Computed values

Calculations on SrSO3 (No. 11) with vdW-DF2 yield a calculated VBM–CBM gap of 4.35 eV.
Calculations on a substitutional vanadium impurity at the titanium site in ordered Hf0.75Ti0.25N (No. 221) (1-in-4 replacement) with SCAN (remark: doubtful: it includes the strain energy of another functional's geometry) yield an energy of substitution of 1.73 eV.
Calculations on a neutral silicon antisite on the tungsten site in WMoGeSi3 (No. 11) (periodic cell with 24 atoms) with GGA-PBEsol yield a density of states N(E) averaged over approximately EF ± 0.4 eV of 0.328 states/eV per atom.
Calculations on Cd2HgSTe2 (No. 44) with Stillinger-Weber (force field) yield a volume per atom of 30.7 Å3/atom.
Calculations on the PdNi2(101) surface (No. 139) (5.2 Å thin film) with GGA-PBE yield a work function φ of 4.66 eV.
With GGA-PBEsol, we obtain for Cd2Zn3O5 (Cm) an average distance d_avg from Cd to the 4 nearest atoms of 2.192 Å.
Calculations on In2AlGa5O12 (P1) with GGA-PBEsol (remark: doubtful: it includes the strain energy of another functional's geometry) yield a ΔHf of -1.94 eV atom⁻¹.
With PBE+D3(BJ), we obtain for a two-dimensional structure of SbGaSe2Te (No. 160) (layer count 3) (remark: doubtful) a work function φ of 4.15 eV.
Calculations on a two-dimensional structure of ZrMoS4 (No. 59) (1 monolayer) with DFT-LDA (remark: doubtful: it includes the strain energy of another functional's geometry) yield a ΔHf of -1.16 eV atom⁻¹.
Calculations on RuAl (R-3m) (under +1% of biaxial strain in the (111) plane) with GGA-PBEsol yield a density of states N(E) averaged over approximately EF ± 0.4 eV of 0.743 states/eV per atom.
Calculations on the ordered ZnS0.75Se0.25(010) surface (No. 8) (5.9 Å thin film) with GGA-PBE yield an electron affinity χ of 3.67 eV.
With RPBE, we obtain for a neutral nitrogen vacancy defect (next to 2 Al and 2 B) in AlBN2 (No. 26) (periodic cell with 64 atoms) a calculated largest gap near EF of 1.789 eV and a calculated energy gap between occupied and unoccupied states of 0.481 eV.
Calculations on the Fe3Ni(010) surface (No. 65) (7.8 Å thin film) with GGA-PBEsol yield a mean nearest-neighbor separation of 2.404 Å, a slab thickness between the outermost nuclei of 5.891 Å and a min. internuclear distance of 2.376 Å.
Calculations on Ga3Al2P4As (No. 160) with GGA-PBE yield a bulk modulus B0 of 76 GPa.
Calculations on the ordered PbS0.5Se0.5(11-20) surface (No. 156) (7.6 Å thin film) with SCAN (remark: doubtful: it includes the strain energy of another functional's geometry) yield a surface energy of 0.11 J m⁻².
Calculations on Na substituting for Zr in ZrTiC2 (R-3m) (1 in 7) with GGA-PBE yield an energy of substitution of 6.85 eV.